Relaxed structures from a DFT study of interstitial Li at the As core of the Lomer edge dislocation in GaAs (F-43m)

They can include metastable forms and reference structures, such as a clean host or a free molecule. Learned potentials proposed many of the starting structures, and made any amorphous part.

The defect in the dipole's cell (As280Ga280Li, charge +3), relaxed in r2SCAN:
561
Lattice="19.9079 -20.1493 -2.0116 19.9108 20.1493 1.9971 0 0 16.0337" pbc="T T T"
Ga 19.951 -18.007 -0.011
As 22.043 -16.571 -0.014
As 18.077 -16.509 -0.012
Ga 20.447 -12.254 -0.013
Ga 24.436 -12.294 -0.014
Ga 16.554 -12.138 -0.011
Ga 12.635 -11.97 -0.008
As 26.514 -10.895 -0.013
As 18.539 -10.753 -0.012
As 22.46 -10.819 -0.014
As 10.617 -10.667 -0.006
As 14.643 -10.673 -0.011
Ga 8.62 -6.672 -0.002
Ga 12.604 -6.673 -0.011
Ga 16.512 -6.564 -0.011
Ga 20.38 -6.483 -0.011
Ga 24.382 -6.478 -0.011
Ga 28.465 -6.4 -0.013
Ga 32.589 -6.401 -0.014
As 10.615 -5.366 -0.005
As 6.714 -5.226 -0.001
As 14.513 -5.225 -0.008
As 18.368 -5.039 -0.01
As 22.326 -5.031 -0.011
As 26.363 -4.981 -0.017
As 34.689 -4.982 -0.018
As 30.527 -4.879 -0.032
Ga 11.824 -1.251 -0.003
Ga 9.39 -1.248 -0.006
Ga 5.543 -0.829 -0.004
Ga 15.679 -0.829 -0.007
Ga 1.535 -0.748 -0.004
Ga 19.695 -0.748 -0.009
Ga 23.724 -0.705 -0.014
Ga 37.329 -0.704 -0.02
Ga 27.783 -0.618 -0.033
Ga 33.272 -0.617 -0.036
As 19.551 -19.405 1.994
Ga 18.296 -15.095 1.994
Ga 22.261 -15.148 1.991
As 20.332 -13.676 1.991
As 24.349 -13.748 1.99
As 16.482 -13.513 1.994
Ga 18.543 -9.362 1.992
Ga 22.463 -9.375 1.991
Ga 26.502 -9.408 1.992
Ga 10.616 -9.325 1.998
Ga 14.638 -9.328 1.993
As 8.605 -8.013 2.002
As 12.629 -8.013 1.994
As 16.588 -7.931 1.993
As 20.481 -7.903 1.993
As 24.47 -7.936 1.992
As 28.513 -7.89 1.992
Ga 10.604 -4.037 1.998
Ga 6.828 -3.867 2.004
Ga 14.39 -3.865 1.994
Ga 18.169 -3.631 1.995
Ga 22.135 -3.605 1.994
Ga 26.197 -3.545 1.993
Ga 30.529 -3.452 1.992
Ga 34.858 -3.546 1.991
As 8.781 -2.522 1.996
As 12.438 -2.524 2.005
As 5.105 -2.218 2
As 16.119 -2.217 1.998
As 20.056 -2.15 1.996
As 24.061 -2.117 1.995
As 36.99 -2.117 1.989
As 28.225 -2.016 1.993
As 32.828 -2.016 1.99
Li 30.529 -0.35 1.991
Ga 8.183 1.899 1.997
Ga 13.036 1.896 2.002
Ga 4.053 2.091 1.999
Ga 17.173 2.087 1.999
Ga 21.189 2.14 1.997
Ga 25.124 2.21 1.996
Ga 35.931 2.212 1.987
Ga 28.784 2.711 1.992
Ga 32.271 2.712 1.991
As 10.614 3.093 2
As 14.987 3.449 2.004
As 6.24 3.455 1.996
As 19.096 3.574 2.001
As 23.065 3.637 1.999
As 26.758 3.946 1.994
As 34.296 3.947 1.989
As 30.527 4.293 1.992
Ga 8.602 7.706 1.999
Ga 12.632 7.706 2
Ga 16.703 7.851 2.002
Ga 20.694 7.891 2.001
Ga 24.59 8.01 1.997
Ga 28.51 8.179 1.993
As 10.617 9.23 1.999
As 14.628 9.252 2
As 18.681 9.324 2.001
As 22.603 9.392 1.999
As 26.502 9.476 1.997
Ga 24.627 13.582 1.999
Ga 16.763 13.67 2
Ga 20.762 13.664 1.999
As 18.816 15.117 1.996
As 22.772 15.107 1.996
Ga 19.951 -18.007 3.999
As 22.043 -16.571 3.995
As 18.076 -16.511 3.997
Ga 20.447 -12.254 3.996
Ga 24.436 -12.294 3.995
Ga 16.554 -12.137 3.999
Ga 12.635 -11.97 4.002
As 26.514 -10.895 3.996
As 18.539 -10.753 3.997
As 22.46 -10.819 3.995
As 10.617 -10.667 4.003
As 14.643 -10.673 3.998
Ga 8.62 -6.672 4.007
Ga 12.604 -6.673 3.998
Ga 16.512 -6.564 3.997
Ga 20.38 -6.483 3.997
Ga 24.382 -6.478 3.996
Ga 28.465 -6.4 3.998
Ga 32.589 -6.401 3.998
As 10.615 -5.366 4.003
As 6.714 -5.226 4.007
As 14.513 -5.225 4
As 18.368 -5.039 3.999
As 22.326 -5.031 3.999
As 26.363 -4.981 4.002
As 34.689 -4.982 4
As 30.527 -4.879 4.016
Ga 11.824 -1.25 4.006
Ga 9.39 -1.248 4.002
Ga 5.543 -0.829 4.005
Ga 15.679 -0.829 4.002
Ga 1.535 -0.748 4.006
Ga 19.695 -0.748 4.001
Ga 23.724 -0.705 4.004
Ga 37.329 -0.704 3.997
Ga 27.783 -0.618 4.019
Ga 33.272 -0.618 4.017
As 7.74 0.517 4
As 13.484 0.512 4.009
As 3.669 0.689 4.003
As 17.559 0.687 4.004
As 21.589 0.743 4.002
As 25.613 0.823 4.001
As 35.441 0.825 3.993
As 29.271 1.358 3.999
As 31.783 1.359 3.998
Ga 10.615 4.623 4.004
Ga 6.405 4.899 4.002
Ga 14.822 4.895 4.006
Ga 18.877 4.997 4.005
Ga 22.847 5.052 4.004
Ga 26.677 5.316 4.001
Ga 34.378 5.317 3.996
Ga 30.528 5.592 3.997
As 8.582 6.201 4.003
As 12.649 6.2 4.005
As 16.789 6.395 4.007
As 20.809 6.468 4.006
As 24.662 6.635 4.002
As 28.516 6.846 3.998
As 32.539 6.846 3.994
Ga 10.618 10.731 4.004
Ga 14.642 10.74 4.004
Ga 18.68 10.77 4.005
Ga 22.599 10.784 4.004
Ga 26.504 10.821 4.002
As 16.673 12.211 4.004
As 20.66 12.242 4.003
As 24.553 12.215 4.002
As 12.631 12.259 4.004
Ga 19.007 16.544 4.001
Ga 22.968 16.517 4.001
As 21.083 17.999 3.999
As 19.551 -19.406 6.003
Ga 18.296 -15.095 6.002
Ga 22.261 -15.148 6
As 20.332 -13.676 5.999
As 24.349 -13.747 5.999
As 16.48 -13.515 6.002
Ga 18.543 -9.362 6.001
Ga 22.463 -9.374 5.999
Ga 26.503 -9.406 6.001
Ga 10.616 -9.325 6.007
Ga 14.637 -9.329 6.002
As 8.605 -8.013 6.011
As 12.629 -8.014 6.003
As 16.588 -7.931 6.002
As 20.481 -7.903 6.002
As 24.471 -7.935 6.001
As 28.513 -7.887 6.004
Ga 10.604 -4.037 6.007
Ga 6.829 -3.866 6.013
Ga 14.389 -3.865 6.002
Ga 18.168 -3.63 6.003
Ga 22.135 -3.603 6.004
Ga 26.219 -3.525 6.006
Ga 34.836 -3.526 6.004
Ga 30.529 -3.363 6.006
As 8.781 -2.522 6.004
As 12.437 -2.524 6.013
As 5.106 -2.218 6.009
As 16.118 -2.217 6.007
As 20.054 -2.15 6.005
As 24.061 -2.12 6.006
As 36.99 -2.12 6
As 28.222 -2.026 6.006
As 32.832 -2.026 6.004
Ga 8.183 1.899 6.006
Ga 13.035 1.896 6.011
Ga 4.053 2.091 6.008
Ga 17.173 2.088 6.008
Ga 21.189 2.141 6.008
Ga 25.125 2.207 6.013
Ga 35.93 2.208 6.004
Ga 28.789 2.696 6.031
Ga 32.266 2.697 6.03
As 10.614 3.094 6.008
As 14.987 3.449 6.012
As 6.24 3.455 6.005
As 19.096 3.574 6.01
As 23.067 3.636 6.008
As 26.764 3.938 6.002
As 34.29 3.939 5.997
As 30.527 4.283 5.997
Ga 8.602 7.706 6.008
Ga 12.632 7.706 6.009
Ga 16.703 7.851 6.01
Ga 20.694 7.891 6.01
Ga 24.589 8.011 6.007
Ga 28.51 8.179 6.004
As 10.617 9.23 6.009
As 14.627 9.252 6.009
As 18.681 9.324 6.01
As 22.603 9.392 6.008
As 26.502 9.476 6.006
Ga 24.627 13.582 6.007
Ga 16.763 13.67 6.007
Ga 20.762 13.664 6.007
As 18.816 15.117 6.006
As 22.772 15.107 6.005
Ga 19.951 -18.006 8.006
As 22.043 -16.57 8.003
As 18.075 -16.511 8.005
Ga 20.448 -12.253 8.004
Ga 24.437 -12.293 8.003
Ga 16.553 -12.139 8.006
Ga 12.634 -11.973 8.009
As 26.514 -10.894 8.005
As 18.539 -10.754 8.005
As 22.46 -10.819 8.003
As 10.617 -10.668 8.011
As 14.642 -10.675 8.006
Ga 8.62 -6.672 8.015
Ga 12.604 -6.672 8.006
Ga 16.512 -6.564 8.005
Ga 20.38 -6.482 8.006
Ga 24.383 -6.476 8.005
Ga 28.47 -6.386 8.005
Ga 32.584 -6.387 8.005
As 10.615 -5.366 8.012
As 6.714 -5.226 8.015
As 14.513 -5.225 8.008
As 18.368 -5.039 8.007
As 22.326 -5.031 8.007
As 26.36 -4.98 8.006
As 34.692 -4.981 8.005
As 30.527 -4.859 8.006
Ga 11.824 -1.25 8.014
Ga 9.39 -1.248 8.011
Ga 5.543 -0.829 8.013
Ga 15.678 -0.829 8.011
Ga 1.535 -0.747 8.015
Ga 19.695 -0.747 8.01
Ga 23.728 -0.702 8.01
Ga 37.325 -0.701 8.003
Ga 27.812 -0.623 8.01
Ga 33.243 -0.622 8.008
As 7.74 0.517 8.008
As 13.484 0.512 8.017
As 3.669 0.69 8.012
As 17.559 0.687 8.013
As 21.589 0.742 8.011
As 25.622 0.817 8.011
As 35.432 0.818 8.003
As 29.284 1.338 8.011
As 31.772 1.339 8.01
Ga 10.615 4.623 8.012
Ga 6.406 4.9 8.01
Ga 14.822 4.895 8.015
Ga 18.877 4.997 8.014
Ga 22.847 5.051 8.012
Ga 26.678 5.311 8.009
Ga 34.377 5.312 8.004
Ga 30.528 5.583 8.007
As 8.582 6.202 8.012
As 12.649 6.2 8.014
As 16.789 6.396 8.016
As 20.809 6.468 8.014
As 24.663 6.633 8.01
As 28.518 6.841 8.005
As 32.538 6.842 8.001
Ga 10.618 10.734 8.013
Ga 14.641 10.742 8.014
Ga 18.679 10.771 8.013
Ga 22.599 10.784 8.013
Ga 26.504 10.821 8.011
As 16.672 12.212 8.012
As 20.66 12.243 8.012
As 24.553 12.215 8.011
As 12.631 12.261 8.016
Ga 19.008 16.546 8.011
Ga 22.969 16.517 8.01
As 21.085 17.999 8.008
As 19.551 -19.406 10.01
Ga 18.296 -15.095 10.008
Ga 22.261 -15.148 10.008
As 20.332 -13.675 10.008
As 24.349 -13.747 10.007
As 16.481 -13.515 10.01
Ga 18.543 -9.362 10.009
Ga 22.464 -9.374 10.008
Ga 26.504 -9.403 10.009
Ga 10.616 -9.325 10.014
Ga 14.637 -9.329 10.009
As 8.605 -8.013 10.019
As 12.629 -8.014 10.011
As 16.588 -7.932 10.01
As 20.481 -7.903 10.009
As 24.47 -7.935 10.009
As 28.514 -7.882 10.009
Ga 10.604 -4.037 10.015
Ga 6.829 -3.866 10.021
Ga 14.389 -3.865 10.011
Ga 18.168 -3.63 10.011
Ga 22.136 -3.602 10.011
Ga 26.222 -3.525 10.01
Ga 34.832 -3.526 10.008
Ga 30.529 -3.364 10.009
As 8.781 -2.522 10.012
As 12.437 -2.524 10.022
As 5.106 -2.218 10.017
As 16.118 -2.217 10.015
As 20.055 -2.15 10.013
As 24.062 -2.12 10.012
As 36.989 -2.12 10.006
As 28.224 -2.027 10.01
As 32.83 -2.026 10.007
Ga 8.184 1.899 10.014
Ga 13.035 1.896 10.019
Ga 4.054 2.091 10.016
Ga 17.173 2.088 10.016
Ga 21.19 2.141 10.014
Ga 25.128 2.207 10.013
Ga 35.928 2.209 10.004
Ga 28.791 2.686 10.009
Ga 32.264 2.687 10.008
As 10.614 3.094 10.017
As 14.987 3.449 10.021
As 6.24 3.455 10.013
As 19.096 3.574 10.018
As 23.068 3.636 10.016
As 26.769 3.936 10.011
As 34.286 3.937 10.006
As 30.527 4.28 10.008
Ga 8.602 7.708 10.016
Ga 12.631 7.707 10.017
Ga 16.703 7.852 10.019
Ga 20.694 7.892 10.018
Ga 24.59 8.009 10.014
Ga 28.511 8.175 10.01
As 10.617 9.232 10.017
As 14.627 9.253 10.018
As 18.681 9.325 10.018
As 22.603 9.392 10.016
As 26.503 9.474 10.014
Ga 24.627 13.583 10.016
Ga 16.761 13.671 10.016
Ga 20.762 13.665 10.016
As 18.816 15.117 10.014
As 22.772 15.107 10.013
Ga 19.951 -18.007 12.013
As 22.043 -16.571 12.011
As 18.076 -16.511 12.012
Ga 20.448 -12.253 12.012
Ga 24.437 -12.293 12.011
Ga 16.554 -12.137 12.013
Ga 12.635 -11.97 12.015
As 26.514 -10.894 12.012
As 18.54 -10.753 12.013
As 22.46 -10.819 12.012
As 10.617 -10.667 12.019
As 14.643 -10.673 12.014
Ga 8.62 -6.672 12.023
Ga 12.604 -6.673 12.014
Ga 16.511 -6.564 12.013
Ga 20.38 -6.482 12.014
Ga 24.383 -6.477 12.013
Ga 28.47 -6.386 12.013
Ga 32.584 -6.387 12.013
As 10.615 -5.367 12.02
As 6.714 -5.226 12.024
As 14.513 -5.225 12.017
As 18.368 -5.039 12.015
As 22.326 -5.031 12.014
As 26.36 -4.98 12.013
As 34.692 -4.981 12.011
As 30.527 -4.859 12.012
Ga 11.824 -1.25 12.023
Ga 9.39 -1.248 12.019
Ga 5.543 -0.829 12.021
Ga 15.678 -0.829 12.019
Ga 1.535 -0.747 12.022
Ga 19.695 -0.748 12.017
Ga 23.728 -0.702 12.013
Ga 37.325 -0.701 12.007
Ga 27.812 -0.624 12.01
Ga 33.243 -0.623 12.007
As 7.74 0.517 12.017
As 13.484 0.512 12.025
As 3.669 0.69 12.02
As 17.559 0.687 12.021
As 21.589 0.742 12.018
As 25.622 0.817 12.014
As 35.432 0.818 12.006
As 29.284 1.338 12.007
As 31.771 1.338 12.005
Ga 10.615 4.623 12.021
Ga 6.406 4.9 12.018
Ga 14.822 4.895 12.023
Ga 18.877 4.997 12.022
Ga 22.847 5.052 12.019
Ga 26.678 5.311 12.013
Ga 34.378 5.312 12.008
Ga 30.528 5.583 12.01
As 8.583 6.202 12.02
As 12.648 6.201 12.022
As 16.789 6.396 12.024
As 20.809 6.469 12.022
As 24.663 6.633 12.018
As 28.517 6.841 12.015
As 32.538 6.842 12.011
Ga 10.618 10.738 12.021
Ga 14.639 10.745 12.021
Ga 18.679 10.771 12.022
Ga 22.598 10.785 12.02
Ga 26.505 10.82 12.017
As 16.673 12.212 12.021
As 20.66 12.243 12.02
As 24.553 12.215 12.019
As 12.629 12.266 12.021
Ga 19.007 16.547 12.018
Ga 22.969 16.518 12.018
As 21.085 17.999 12.016
As 19.551 -19.405 14.018
Ga 18.296 -15.095 14.016
Ga 22.261 -15.148 14.016
As 20.332 -13.676 14.016
As 24.349 -13.748 14.015
As 16.482 -13.513 14.018
Ga 18.543 -9.362 14.017
Ga 22.463 -9.374 14.017
Ga 26.503 -9.406 14.016
Ga 10.616 -9.325 14.023
Ga 14.638 -9.328 14.017
As 8.605 -8.013 14.028
As 12.629 -8.013 14.019
As 16.588 -7.931 14.018
As 20.481 -7.903 14.018
As 24.471 -7.935 14.017
As 28.513 -7.887 14.014
Ga 10.604 -4.037 14.024
Ga 6.829 -3.867 14.029
Ga 14.389 -3.866 14.019
Ga 18.168 -3.63 14.019
Ga 22.135 -3.603 14.018
Ga 26.219 -3.525 14.014
Ga 34.836 -3.526 14.012
Ga 30.529 -3.363 14.012
As 8.781 -2.522 14.021
As 12.437 -2.524 14.03
As 5.106 -2.218 14.025
As 16.118 -2.217 14.023
As 20.054 -2.15 14.021
As 24.061 -2.12 14.017
As 36.99 -2.12 14.011
As 28.222 -2.026 14.014
As 32.832 -2.025 14.012
Ga 8.183 1.899 14.022
Ga 13.036 1.896 14.028
Ga 4.053 2.091 14.024
Ga 17.173 2.088 14.024
Ga 21.19 2.141 14.021
Ga 25.125 2.207 14.012
Ga 35.93 2.208 14.004
Ga 28.79 2.696 13.987
Ga 32.266 2.697 13.985
As 10.614 3.094 14.025
As 14.987 3.449 14.029
As 6.24 3.455 14.021
As 19.096 3.574 14.026
As 23.067 3.636 14.023
As 26.764 3.937 14.02
As 34.29 3.939 14.015
As 30.527 4.283 14.02
Ga 8.602 7.708 14.024
Ga 12.631 7.707 14.025
Ga 16.703 7.852 14.027
Ga 20.693 7.892 14.026
Ga 24.589 8.011 14.021
Ga 28.51 8.179 14.016
As 10.617 9.232 14.024
As 14.627 9.253 14.025
As 18.681 9.325 14.027
As 22.602 9.393 14.024
As 26.502 9.476 14.022
Ga 24.628 13.582 14.024
Ga 16.761 13.671 14.024
Ga 20.762 13.665 14.024
As 18.816 15.117 14.022
As 22.772 15.107 14.021
As 7.74 0.516 16.025
As 13.484 0.512 16.034
As 3.669 0.689 16.028
As 17.559 0.687 16.029
As 21.589 0.743 16.026
As 25.613 0.824 16.024
As 35.441 0.825 16.016
As 29.271 1.358 16.019
As 31.784 1.36 16.017
Ga 10.615 4.623 16.029
Ga 6.405 4.9 16.027
Ga 14.822 4.895 16.032
Ga 18.877 4.997 16.03
Ga 22.847 5.052 16.027
Ga 26.677 5.316 16.021
Ga 34.378 5.317 16.015
Ga 30.528 5.591 16.019
As 8.582 6.202 16.028
As 12.649 6.2 16.03
As 16.789 6.395 16.032
As 20.809 6.468 16.03
As 24.662 6.635 16.025
As 28.516 6.845 16.021
As 32.539 6.846 16.017
Ga 10.618 10.734 16.029
Ga 14.641 10.742 16.029
Ga 18.679 10.771 16.031
Ga 22.599 10.784 16.029
Ga 26.504 10.821 16.026
As 16.672 12.212 16.029
As 20.66 12.243 16.028
As 24.553 12.215 16.027
As 12.631 12.261 16.025
Ga 19.008 16.546 16.025
Ga 22.969 16.517 16.026
As 21.085 17.998 16.023
